DFT results

Within PBEsol, the (11-20) facet of FeCoNi (#156) (slab thickness = 3.7 Å) is found to have a γ_surf of 2.71 J m⁻².
Within r2SCAN, the (1 0 0) facet of ordered W0.4Mo0.6 (#12) (slab thickness = 12.9 Å) (remark: doubtful: it includes the strain energy of another functional's geometry) is found to have a γ_surf of 3.21 J m⁻².
The (11-20) surface of In2PSb (R3m) (8.9 Å film) was studied in PBE, where its γ_surf equals 0.36 J m⁻².
The (1 1 0) facet of MgO (#225) (slab thickness = 22.5 Å) was studied in WC (remark: doubtful: it includes the strain energy of another functional's geometry), where its γ_surf equals 2.28 J m⁻². In the lab, MgO (Fm-3m) shows a surface energy of 1.2 J/m² (experimental).
Within PET-MAD-S 1.6 (machine-learned potential), the (11-20) surface of Ca2N (R-3m) (3.6 Å film) is found to have a γ_surf of 0.69 J m⁻².
The (010) surface of Ga3AlAs4 (Cm) (6.1 Å film) was studied in PET-OMat-S (machine-learned potential), where its γ_surf equals 0.56 J m⁻².
The (110) surface of Ni2ZnCu (Fm-3m) (8.0 Å film) was studied in LDA, where its γ_surf equals 2.16 J m⁻².
Within MACE-MPA-0 (machine-learned potential), the (0001) facet of dhcp Co (#194) (slab thickness = 9.9 Å) is found to have a γ_surf of 2.24 J m⁻². As measured, Co (phase not stated) has a mean surface energy of 1.95 J/m² (at melting point).
The (11-20) facet of ordered GaP0.5Sb0.5 (#156) (slab thickness = 6.1 Å) was studied in PBE (remark: doubtful: it includes the strain energy of another functional's geometry), where its γ_surf equals 0.43 J m⁻².
Within PBE, the (1 1 0) facet of NbP (#109) (slab thickness = 10.6 Å) (remark: doubtful: it includes the strain energy of another functional's geometry) is found to have a γ_surf of 2.19 J m⁻².
Within PBE, the (1 1 0) facet of B2 NiAl (#221) (slab thickness = 8.2 Å) is found to have a γ_surf of 1.60 J m⁻².
Within r2SCAN, the (100) surface of Sc2S2Se (I-4m2) (11.3 Å film) is found to have a γ_surf of 0.52 J m⁻².
The (1 1 1) facet of CaF2-type NiSi2 (slab thickness = 9.4 Å) was studied in AM05 (remark: doubtful: it includes the strain energy of another functional's geometry), where its γ_surf equals 1.18 J m⁻².
Within r2SCAN, the (1 0 0) facet of Cd2ZnS2Se (#119) (slab thickness = 8.1 Å) is found to have a γ_surf of 0.41 J m⁻².
Within PBEsol, the (0 0 1) facet of ZrAs2 (#62) (slab thickness = 9.0 Å) is found to have a γ_surf of 1.45 J m⁻².
Within PBE+D3, the (11-20) facet of Hg2PBr (#160) (slab thickness = 8.7 Å) (remark: doubtful: it includes the strain energy of another functional's geometry) is found to have a γ_surf of 0.18 J m⁻².